According to HSE06 ΔSCF on r²SCAN+rVV10 geometries, a Ga atom (bonded to 3 C, and to N of the surface) of intact adsorbed GaEt3 on Si(100)-(2×1) with one NH₂ and one H coadsorbed on each dimer in a non-alternating arrangement along the row (coverage 0.85 per nm²) (remark: its lab check passed, but had no case like this; its calibration, in a metal, may not carry over) has a Ga 2p3/2 binding energy (referenced to the vacuum level of the adsorbate-free surface, calibrated to one measured line) of 1120.00 eV.
At the PBE0-D3(BJ)//ωB97X-D3(BJ) level, the gas-phase dissociative ionization e⁻ + CoFCl(tmeda) → CoF(tmeda) + Cl⁺ + 2 e⁻ (tmeda: tetramethylethylenediamine) (remark: not checked against measurements) shows a reaction threshold energy from thermochemistry at 0 K of 17.58 eV.